DFT results

r2SCAN predicts that Ta6C3N in R3 has a formation energy from the elements of -0.8 eV per atom.

r2SCAN predicts that a random solid solution of Ge1.5Si0.5ON2 in #36 has a formation energy from the elements of -0.9 eV per atom.

r2SCAN gives a random solid solution of IrSbTe0.5S0.5 in #198 a formation energy from the elements of -0.5 eV per atom.

r2SCAN predicts that gersdorffite-P213 (nickel arsenic sulfide) has a formation energy from the elements of -0.4 eV per atom.